At the HSE06 level, Cs2RbAsF6 [Fm-3m, no. 225] (+1.6% uniaxial strain along [110]) shows a density of 4.154 g/cm³, a mean distance to the nearest neighbour of 2.376 Å, a shortest distance from Cs to its first shell of neighbours of 3.335 Å, a longest distance from Cs to its first shell of neighbours of 3.434 Å and a mean transverse strain of -0.569 %. At the r2SCAN0+SOC level, Cd4MgZnSe5Te [Cm, no. 8] (-2% biaxial strain in the (001) plane) shows a computed band gap of 2.43 eV. According to r2SCAN+SOC, HgPb2Sn2Te5 [Imm2, no. 44] has a density of states within about 0.2 eV of the Fermi level of 0.264 states/eV per atom. At the BEEF-vdW level, YMn2Pb2 [I4/mmm, no. 139] (remark: not the ground state) shows a density of states within about 0.2 eV of the Fermi level of 0.923 states/eV per atom, a spin polarisation near the Fermi level of -55.12 % and a largest spin moment on one atom of 3.769 μB. According to PBEsol, Hf3Fe2Ni [P4/mmm, no. 123] (+2% uniaxial strain along [100]) (remark: without LO-TO splitting) has a top optical phonon of 222 cm⁻¹. According to HSE12s, HfTiAu2 [P4mm, no. 99] has a computed band gap of 0.00 eV. At the optB88-vdW level, Ti2Co3NiAl6 [I4mm] shows a density of states within about 0.4 eV of the Fermi level of 0.630 states/eV per atom. At the r2SCAN level, HfCoZn [Cmcm, no. 63] (+0.75% uniaxial strain along [100]) shows a longest distance from Zn to its first shell of neighbours of 2.516 Å and a mean transverse strain of -0.264 %. At the SevenNet-l3i5 (machine-learned potential) level, BaCuGa [P-6m2, no. 187] (on the lattice of BaPdGa) (remark: without LO-TO splitting) shows a top optical phonon of 120 cm⁻¹. At the PET-OMat-S (machine-learned potential) level, TaNbCN [Pmm2, no. 25] shows a volume of 11.3 Å³ per atom. At the r2SCAN level, BeMg2ZnS4 [P-42m, no. 111] shows a density of 2.656 g/cm³, a mean distance to the nearest neighbour of 2.251 Å, a lattice constant a of 5.360 Å, a lattice constant c of 5.469 Å, a mean distance from Zn to its 4 nearest neighbours of 2.353 Å and a mean distance from Mg to its 4 nearest neighbours of 2.426 Å. According to HSE06, Li2CdGeS3Se [Cm] has a volume of 22.0 Å³ per atom. At the r2SCAN level, Ca2Ti2SnSiO10 [C2] (+1.5% biaxial strain in the (010) plane) shows an energy relative to the unstrained cell of 3.360 meV/atom and a mean in-plane stress, positive in tension of 2.832 GPa. At the r2SCAN level, CuPS [Pnma, no. 62] shows a density of 4.050 g/cm³, a mean distance to the nearest neighbour of 2.144 Å, a lattice constant a of 11.08 Å, a lattice constant b of 3.549 Å, a lattice constant c of 5.280 Å and a mean distance from the S site to its 4 nearest neighbours of 2.251 Å. At the r2SCAN level, RbLiSnCl6 [P312] shows a mean electron mass of 1.12 electron masses. According to r2SCAN, MgLaNiSi2 [I-4m2, no. 119] (on the lattice of MgLaPdSi2) (remark: doubtful) has a Drude plasma energy (mean over directions) of 3.564 eV and a Drude plasma energy (in the basal plane) of 3.746 eV.